Calculated properties

Formula  Space group  System  Functional  Remark  Result
orthorhombic VCr5  Cmmm  (010) slab, 6.0 Å film  GGA-PBEsol  -  surface energy 3.7 J/m2
monoclinic Sc2Cr2CSi2  C2/m  (100) slab, 4.2 Å film  HSE06  doubtful  work function 3.7 eV
tetragonal Pb2SSe  P4/nmm  (110) slab, 12.3 Å film  r²SCAN  -  electron affinity 3.0 eV
orthorhombic ZrRh2  Pnma  (100) slab, 11.1 Å film  vdW-DF-cx  doubtful: it includes the strain energy of another functional's geometry  surface energy 2.5 J/m2